Simulation summary

At the DD-RSH-CAM with spin-orbit coupling level, tetragonal CdIn₂Se₄ (space group I4̄2m, tetragonal) shows a calculated E_g of 1.92 eV. In experiments on CdIn2Se4 (α, P-42m), the band gap is 1.51 eV (indirect, absorption edge).
According to DFT-r2SCAN, NbGa3 (space group I4/mmm) has a net magnetic moment μ of 0.00 μ_B/atom.
At the DD-r²SCANH with spin-orbit coupling level, tetragonal CdHgMg₂Se₄ (space group I4̄2m, tetragonal) shows a difference between the lowest direct and fundamental band gaps (E_dir − E_g) in DD-r2SCANH of 0.00 eV.
At the r²SCAN+rVV10 level, cubic Sn₁₅Te₁₆V (space group Im3̄m, cubic) shows a theoretical density of 6.45 g/cc, a formation energy ΔE_cp relative to the most competing phases of 20 meV per atom, an E_coh of 3.32 eV/atom and a N(E_F) of 0.00 per eV per atom.
At the the study of a defect (r²SCAN, against HSE06's band edges) level, a F_O center in monoclinic O₄Rb₄Th (space group C2/m, monoclinic) shows a ΔH_f of the defect at E_F = E_VBM + E_g/2 in its most favorable growth limit of -0.18 eV.
According to HSE06, as a correction to r²SCAN+rVV10, a (100)-oriented surface of tetragonal BeCu₂SnTe₄ (space group I4̄, tetragonal) (remark: a learned potential puts a cut that couldn't be used 0.11 J/m² lower) has an E_vac − E_VBM (HSE06) of 5.34 eV and an EA (HSE06, most stable surface) of 4.58 eV.
According to r²SCAN+rVV10, the (11-20) surface of MgZrO3 (space group R3c) has an electron affinity at the semilocal level of 2.16 eV and a semi-local DFT ionization potential (IP) of 7.46 eV.
According to the study of adsorption in HSE06+D4 (starting from r²SCAN's structures), a (110)-oriented surface of B2 GaNi (space group Pm3̄m, cubic) (slab: large) has an adsorption energy of nitrogen from HSE06 with the D4 dispersion correction of 0.93 eV, an adsorption energy of oxygen from HSE06 with the D4 dispersion correction of 0.74 eV and an E_ads(N) − E_ads(O) (HSE06+D4) of 0.194 eV.
According to r²SCAN+rVV10, the (001) surface of Hf4O (space group P2/m) has an electron work function of 4.16 eV.
At the an optimally tuned hybrid (PBE-based) level, triclinic BaBiLaO₆Sr (space group P1̄, triclinic) shows a SR exact-exchange weight from optimal tuning of 21.4 % and a spread of the Wannier function used for tuning of 1.32 Å².
At the optB86b-vdW level, tetragonal Nb₂Te (space group P4/nmm, tetragonal) shows a net magnetic moment μ of 0.00 μ_B/atom.
According to DFT-r2SCAN, L1₂-ordered AgPt₃ has a ΔH_f of 0.00 eV/atom.